Computed values

Compound  Case  Functional  Remark  Association energy (Ba<sub>Hf</sub> (q = -2) + Ba<sub>Hf</sub> (q = 0) ⇌ (Ba<sub>Hf</sub>–Ba<sub>Hf</sub>) (q = -2), energy released on pairing) [eV]
baddeleyite-type hafnium oxide  Ba<sub>Hf</sub>–Ba<sub>Hf</sub> pair  PBE0  Ba_Hf–Ba_Hf(-2) has rearranged away from the named sites; the host may rearrange around Ba_Hf(0)  1.36